[r²SCAN] NaGaS2 [I-42d]: net magnetization = 0.00 μB/atom
[r2SCAN+U] Li2Ba8Mn2WTe3O24 [R3m]: net magnetization = 0.00 μB/atom
[r²SCAN] HoPtAu [P-62m] (remark: 4f moments left out): net magnetization = 0.00 μB/atom
[r2SCAN+rVV10] MoS4W [Pmm2]: net magnetization = 0.00 μB/atom
[r²SCAN] La3Rh2Pt [C2/c]: net magnetization = 0.00 μB/atom
[r2SCAN+rVV10] GaGeTe [R-3m]: net magnetization = 0.00 μB/atom
[r²SCAN] zinc-blende GaAs [F-43m]: net magnetization = 0.00 μB/atom
[r2SCAN+rVV10] BiLaS5Sn [Pnnm]: net magnetization = 0.00 μB/atom
[r²SCAN] MnO4Tc [I4_1md]: net magnetization = 0.00 μB/atom
[r2SCAN+rVV10] CMg2N2O [C2/c]: net magnetization = 0.00 μB/atom
[r²SCAN] MoN4Nb3 [P-6m2]: net magnetization = 0.00 μB/atom
[r2SCAN+U+rVV10] F7NiZr [Cc] (remark: the magnetic order is undecided): net magnetization = 0.33 μB/atom
[r2SCAN+rVV10] LaAuS [P4/nmm]: net magnetization = 0.00 μB/atom
[r2SCAN+rVV10] Hf2O6Te [P2_1/c]: net magnetization = 0.00 μB/atom
[r²SCAN] MnIr4AlB2 [R-3m]: net magnetization = 0.00 μB/atom
[r2SCAN+U] Na2O22TcTi7V2 [R-3] (remark: the magnetic order is undecided): net magnetization = 0.00 μB/atom
[r2SCAN+U] GeMnO6Ti [Pmn2_1]: net magnetization = 0.00 μB/atom
[r2SCAN+U] CoO2Zn [R3m]: net magnetization = 0.00 μB/atom
[r²SCAN] Ba4Mn3O10 [Cmce]: net magnetization = 0.00 μB/atom
[r²SCAN] MgMo2O7 [P-1]: net magnetization = 0.00 μB/atom
[r²SCAN] OSe4SnSr3 [Pca2_1]: net magnetization = 0.00 μB/atom
[r²SCAN] Ga2Mg2O5 [P2_1/m]: net magnetization = 0.00 μB/atom
[r²SCAN] KLaSi [Pmmn]: net magnetization = 0.00 μB/atom
[r²SCAN] O3Tl2 [R-3]: net magnetization = 0.00 μB/atom